Computed values

formula; symmetry; theory; one-dimensional rms displacement of Sr atoms at 298 K [Å]; one-dimensional rms displacement of Zn atoms at 298 K [Å]; one-dimensional rms displacement of Co atoms at 298 K [Å]; one-dimensional rms displacement of O atoms at 298 K [Å]
Co1 O6 Sr3 Zn1; C2/c; r²SCAN+U; 0.074; 0.084; 0.059; 0.083